a free-standing (111) film of 10 cation layers cut from polar orthorhombic (Pca21) ZrO2 (polar axis c, with 4 H2O taken up on each face and 1 × (H⁺ taken off on the positive face and H⁺ added on the negative face) per 46 Å² cell) was studied in r2SCAN+rVV10 (remark: not checked against measurements; the bare film is only metastable; some molecules are loosely bound and turn easily; sensitive to the arrangement of H), where its change in ionisation energy from the bare film (from the bulk band edge, mean of both faces) equals -1.58 eV.